Calculated properties

According to DFT (PBEsol), the (110) TiTaMoAl surface in No. 99 (11.5 Å thick film) has an electronic density of states near the Fermi level (within about 0.2 eV) of 0.774 states/eV per atom.
According to DFT (LDA), alpha-NaHg has an electronic density of states near the Fermi level (within about 0.2 eV) of 0.366 states/eV per atom.
At the optPBE-vdW level, the (110) Au2Al surface in No. 225 (17.0 Å thick film) shows an electronic density of states near the Fermi level (within about 0.2 eV) of 0.351 states/eV per atom.
At the hybrid DFT (HSE06) level, HfAu2Al in No. 194 shows an electronic density of states near the Fermi level (within about 0.2 eV) of 0.346 states/eV per atom.
At the HSEsol level, Sc2Ag2C in R-3m shows an electronic density of states near the Fermi level (within about 0.2 eV) of 0.333 states/eV per atom.
At the HISS level, the (110) surface of NaO3 in Imm2 (13.4 Å film) (remark: doubtful: the cells may differ in a second way, such as a distortion that only some of them made, so their differences needn't come from the stated change) shows an electronic density of states near the Fermi level (within about 0.2 eV) of 0.265 states/eV per atom.
According to HSEsol, the (010) Mg3In2Ga surface in No. 65 (6.8 Å thick film) has an electronic density of states near the Fermi level (within about 0.2 eV) of 0.460 states/eV per atom.
According to DFT (r2SCAN), Hf2NbTe6 in No. 12 has an electronic density of states near the Fermi level (within about 0.2 eV) of 0.471 states/eV per atom.
At the DFT (PBEsol) level, the (001) YGe surface in No. 141 (16.0 Å thick film) shows an electronic density of states near the Fermi level (within about 0.2 eV) of 0.688 states/eV per atom.
At the WC level, the (110) surface of MnAu2Zn in Fm-3m (6.6 Å film) shows an electronic density of states near the Fermi level (within about 0.2 eV) of 0.430 states/eV per atom, a spin polarization near E_F of -21.67 % and a maximum atom-resolved spin moment of 4.127 μ_B.
At the DFT (LDA) level, the (010) Ag5Al surface in No. 65 (18.1 Å thick film) (remark: doubtful) shows an electronic density of states near the Fermi level (within about 0.2 eV) of 0.304 states/eV per atom.
According to DFT (PBEsol), the (0001) PtNi2Ge4 surface in No. 166 (16.9 Å thick film) has an electronic density of states near the Fermi level (within about 0.2 eV) of 0.358 states/eV per atom.
According to DFT (LDA), Mg2Rh3In in No. 123 has an electronic density of states near the Fermi level (within about 0.2 eV) of 0.468 states/eV per atom.
At the MS-PBEl level, Pt3Sn in No. 194 shows an electronic density of states near the Fermi level (within about 0.2 eV) of 0.609 states/eV per atom.
At the DFT (PBEsol) level, the (110) Pd2ZnIn surface in No. 225 (11.1 Å thick film) (remark: doubtful) shows an electronic density of states near the Fermi level (within about 0.2 eV) of 0.412 states/eV per atom.
At the hybrid DFT (HSE06) level, GaGe2Bi in No. 122 shows an electronic density of states near the Fermi level (within about 0.2 eV) of 0.035 states/eV per atom.